Simulation summary

- missing O atom near the interface of SiO2 with 4H-SiC(1-100), 2.0 Å into the amorphous SiO2 from interface 1, at a site bonded to 2 Si, Fermi level at the VBM of 4H-SiC, against O2 molecules: HSE (remark: one site in one model; not checked against measurements) defect formation energy E_f for q = +2 5.93 eV, defect formation energy E_f for q = +1 5.85 eV
- interstitial H in amorphous In-Ga-Zn oxide (In:Ga:Zn = 5:1:3), mean over 6 sites with 3 In around the hydroxyl's O, Fermi level at the conduction band minimum, against ½H2: HSE (remark: a learned potential made the glass; not checked against measurements) E^f (q = +1) -0.93 eV
- an O vacancy near the interface of HfO2/SiO2 on Si(001), 3.6 Å into the amorphous HfO2 from interface 3, the second interface of SiO2 with HfO2, at a site bonded to 3 Hf, Fermi level at the VBM of Si, against O2 molecules: r²SCAN (remark: one site in one model; not checked against measurements) defect formation energy E_f for q = +1 6.24 eV, defect formation energy E_f for q = 0 6.57 eV
- interstitial O near the Al2O3/Ga-terminated GaAs(001) interface, 1.4 Å into the amorphous Al2O3 from interface 2, the lower cation-terminated (001) face of GaAs against Al2O3, bonded to 1 Al + 1 O at charge 0, bonded to 1 Al + 1 Ga at charge -2, Fermi level at the VBM of GaAs, against O2 molecules: HISS (remark: one site in one model; not checked against measurements) defect formation energy E_f for q = 0 0.66 eV, defect formation energy E_f for q = -2 0.29 eV
- O interstitial near the amorphous Al2O3/amorphous SiO2 interface, 2.0 Å into a-Al2O3 from interface 1, 3 Al neighbours at q = +2, 4 Al neighbours at q = -2, E_F = E_VBM(a-Al2O3), vs. O2 molecules: r²SCAN (remark: one site in one model; includes a wider rearrangement of the stack; not converged with the cell's size; an unsure charge correction; not checked against measurements) defect formation energy E_f for q = -2 1.36 eV
- O interstitial in 2:1:2 (In:Ga:Zn) amorphous In-Ga-Zn oxide, site that relaxes to a peroxide ion in charge state 0, with one O bonded to Ga at 2.12 Å and In at 2.23 Å and the second O to Ga at 1.94 Å and Zn at 1.97 Å, E_F = E_CBM, μ referenced to ½O2: r²SCAN (remark: a learned potential made the glass; not checked against measurements, and a related check on crystals missed; a single hole may be bound too weakly; one site in one model; includes a lasting rearrangement of the glass) E^f (q = -1) 0.22 eV
- an interstitial O2 molecule in amorphous Ga-Zn oxide (Ga:Zn = 1:1), mean over sites beside voids, Fermi level at the conduction band minimum, against O2 gas: DD-PBE0 (remark: a learned potential made the glass; not checked against measurements, and a related check on crystals missed; without dispersion) E^f (q = 0) 0.95 eV, E^f (q = -1) -0.56 eV, E^f (q = -2) -2.00 eV
- C2H5 adsorbed on Si/Ti-terminated C54-TiSi2(131) (axes a < b < c): RPBE//rev-vdW-DF2 (remark: the same calculation in rev-vdW-DF2 missed its lab check) reaction energy of formation from gaseous CH4 and gaseous H2 1.40 eV
- atomic H adsorbed on Si-terminated CoSi2(111) precovered with 0.7 iPr-dad per nm², 1.49 nm² cell, iPr-dad: 1,4-diisopropyl-1,4-diazabutadiene: rev-vdW-DF2 (remark: this method missed its lab check on clean surfaces) formation energy E_f with respect to gaseous H2 -0.34 eV
- Ge_Si close to the Si4O5N2–Si(001) interface, 1.4 Å into the amorphous Si4O5N2 from interface 2, at a site bonded to 1 N + 3 O, Fermi level at the VBM of Si, against Ge and Si: HSE (remark: one site in one model; not checked against measurements) defect formation energy E_f for q = 0 3.34 eV
- cyclo[CCCHCHCH] adsorbed on Al/Cu-terminated η2-CuAl(001) (axes b < c < a): RPBE//rev-vdW-DF2 (remark: the same calculation in rev-vdW-DF2 missed its lab check) reaction energy of formation from gaseous CH4 and gaseous H2 7.06 eV
- V_O near the interface of orthorhombic Hf0.5Zr0.5O2 with its (100) face on amorphous SiO2, 0.7 Å into the orthorhombic Hf0.5Zr0.5O2 from interface 1, at a site bonded to 1 Hf + 1 Zr, Fermi level at the VBM of orthorhombic Hf0.5Zr0.5O2, against O2 molecules: r²SCAN (remark: one site in one model; a lower state of another sort isn't counted; not checked against measurements) defect formation energy E_f for q = +2 -1.04 eV